Simulation summary

According to LDA, RuPt2Al3 (space group P4/mmm) has a density of states within about 0.4 eV of the Fermi energy of 0.254 states/eV per atom.
At the HSE06 level, HfMoGe (space group Pnma) shows a density of states within about 0.4 eV of the Fermi energy of 0.327 states/eV per atom.
At the HSE06 level, MgCdRh2Ge (space group Cm) shows a density of states within about 0.4 eV of the Fermi energy of 0.344 states/eV per atom and a highest phonon frequency at q = 0 for the cell used in the calculation of 330.6 cm-1.
According to LDA, Y2ZnAl3 (space group P6_3/mmc) has a density of states within about 0.4 eV of the Fermi energy of 0.619 states/eV per atom.
According to r²SCAN, ordered Ta0.5Nb0.5Au5 (space group C2/m) has a density of states within about 0.4 eV of the Fermi energy of 0.648 states/eV per atom, a highest phonon frequency at q = 0 for the cell used in the calculation of 165.3 cm-1 and an E_mix (ref. NbAu5 and TaAu5, both Cmmm) of -0.880 meV/atom.
According to LDA (VWN), NiPt2Co (space group P4/mmm) has a density of states within about 0.4 eV of the Fermi energy of 1.437 states/eV per atom, a spin polarization near the Fermi level of -51.60 % and a maximum site-projected spin moment of 1.891 μB.
According to mBEEF, cobalt digermanide (CoGe2) (space group Cmce) (+3.6% shear, axes [001] and [100]) has a density of states within about 0.4 eV of the Fermi energy of 0.413 states/eV per atom.
According to r²SCAN+rVV10, rock-salt TiC (space group Fm-3m) has a density of states within about 0.4 eV of the Fermi energy of 0.138 states/eV per atom.
According to LDA, Pt4Te4SSe3 (space group Cm) has a density of states within about 0.4 eV of the Fermi energy of 0.372 states/eV per atom.
According to BEEF-vdW, Li3Cu2 (space group Fmmm) has a density of states within about 0.4 eV of the Fermi energy of 0.360 states/eV per atom.
According to optB88-vdW, InSc3Ag2 (space group P4/mmm) has a density of states within about 0.4 eV of the Fermi energy of 0.981 states/eV per atom.
According to GGA-PBEsol, Ca2La4Pd3Pt3 (space group I4/mmm) has a density of states within about 0.4 eV of the Fermi energy of 0.570 states/eV per atom.
At the v2-sregTM level, Sc3Hf2AlRh6 (space group Immm) ((010) biaxial strain, ε = -1.2%) shows a density of states within about 0.4 eV of the Fermi energy of 0.615 states/eV per atom.
At the r²SCAN level, SrCaAg4 (space group Cm) shows a density of states within about 0.4 eV of the Fermi energy of 0.367 states/eV per atom, a highest phonon frequency at q = 0 for the cell used in the calculation of 160.9 cm-1 and an E_mix (ref. CaAg2 and SrAg2, both Imma) of 6.398 meV/atom.
At the r²SCAN level, Ti6Al3C2N (space group Cm) ((010) biaxial strain, ε = +1.2%) shows a density of states within about 0.4 eV of the Fermi energy of 0.434 states/eV per atom, an elastic strain energy of 4.194 meV/atom and a half-trace of the in-plane stress tensor (compression negative) of 3.960 GPa.
According to r²SCAN, Eu3Mg2Cu2P4 (space group P-3m1) (cell parameters taken from Ba3Mg2Cu2P4) has a density of states within about 0.4 eV of the Fermi energy of 1.668 states/eV per atom, a spin polarization near the Fermi level of 98.65 % and a maximum site-projected spin moment of 6.945 μB.
According to r²SCAN, Nb8TaW3 (space group C2/m) has a density of states within about 0.4 eV of the Fermi energy of 1.051 states/eV per atom, a GH of 35.09 GPa, an isotropic Young's modulus in the Voigt–Reuss–Hill (VRH) scheme of 99.56 GPa, a highest phonon frequency at q = 0 for the cell used in the calculation of 229.1 cm-1, an E_mix (ref. Nb2W and Nb2Ta, both I4/mmm) of 5.553 meV/atom and a ν (Hill average) of 0.419.
At the GGA-PBEsol level, Ba4CuAu3 (space group P-6m2) shows a density of states within about 0.4 eV of the Fermi energy of 0.762 states/eV per atom, a highest phonon frequency at q = 0 for the cell used in the calculation of 133.8 cm-1 and an E_mix (ref. BaCu and BaAu, both P63/mmc) of -8.570 meV/atom.
At the r²SCAN+D3(BJ) level, Au2Ag8InSb (space group C2/m) (remark: doubtful) shows a density of states within about 0.4 eV of the Fermi energy of 0.236 states/eV per atom.
According to r²SCAN, Nb2TaTiSi2 (space group Immm) has a density of states within about 0.4 eV of the Fermi energy of 0.512 states/eV per atom and a highest phonon frequency at q = 0 for the cell used in the calculation of 411.9 cm-1.
At the vdW-DF-cx level, TaTi2N3 (space group P6_3mc) shows a density of states within about 0.4 eV of the Fermi energy of 0.550 states/eV per atom.
At the HSE06 level, MgZnZr2Bi2 (space group Imma) shows a density of states within about 0.4 eV of the Fermi energy of 0.361 states/eV per atom and an E_mix (ref. MgZrBi and ZnZrBi, both P4/nmm) of 9.666 meV/atom.
At the LDA level, Rh3Pd3Zn3InGa2 (space group Cmm2) shows a density of states within about 0.4 eV of the Fermi energy of 0.358 states/eV per atom.
At the vdW-DF-cx level, PtNiCuRu (space group Pmmm) shows a density of states within about 0.4 eV of the Fermi energy of 1.527 states/eV per atom.
According to HSE06, ZrScInAl (space group I4/mmm) has a density of states within about 0.4 eV of the Fermi energy of 0.561 states/eV per atom, a GH of 55.09 GPa, an isotropic Young's modulus in the Voigt–Reuss–Hill (VRH) scheme of 137.3 GPa, a highest phonon frequency at q = 0 for the cell used in the calculation of 300.7 cm-1, an E_mix (ref. Zr2InAl and Sc2InAl, both P4/mmm) of 23.94 meV/atom and a ν (Hill average) of 0.246.
At the GGA-PBEsol level, germanium ditelluride (GeTe2) (space group I4/mcm) (remark: doubtful) shows a density of states within about 0.4 eV of the Fermi energy of 0.331 states/eV per atom.
According to HSE06, YMnFeGe2 (space group I-4m2) has a density of states within about 0.4 eV of the Fermi energy of 0.254 states/eV per atom, a spin polarization near the Fermi level of -31.75 % and a maximum site-projected spin moment of 4.033 μB.
At the HSE06 level, ScAgGa (space group Imm2) shows a density of states within about 0.4 eV of the Fermi energy of 0.347 states/eV per atom, a GH of 53.12 GPa, an isotropic Young's modulus in the Voigt–Reuss–Hill (VRH) scheme of 133.2 GPa, a ν (Hill average) of 0.253, a longitudinal wave velocity of the polycrystalline aggregate of 4.941 km/s and an aggregate shear-wave velocity VS of 2.841 km/s.
At the r²SCAN level, Sc6Ag4AlIn (space group I4/mmm) (cell parameters taken from Sc6Cu4AlIn) shows a density of states within about 0.4 eV of the Fermi energy of 0.692 states/eV per atom.
At the optB88-vdW level, Cu3In3SeS5 (space group P31m) shows a density of states within about 0.4 eV of the Fermi energy of 0.145 states/eV per atom.
At the HSE06 level, SrPd2Pt2Ag (space group Imm2) shows a density of states within about 0.4 eV of the Fermi energy of 0.420 states/eV per atom, a highest phonon frequency at q = 0 for the cell used in the calculation of 241.8 cm-1 and an E_mix (ref. SrPd4Ag and SrPt4Ag, both F-43m) of 1.652 meV/atom.
At the GGA-PBEsol level, MgAgSeSO6 (space group Cm) shows a density of states within about 0.4 eV of the Fermi energy of 0.237 states/eV per atom, a GH of 20.39 GPa, an isotropic Young's modulus in the Voigt–Reuss–Hill (VRH) scheme of 54.18 GPa, a highest phonon frequency at q = 0 for the cell used in the calculation of 1083 cm-1, a ν (Hill average) of 0.328 and a longitudinal wave velocity of the polycrystalline aggregate of 4.479 km/s.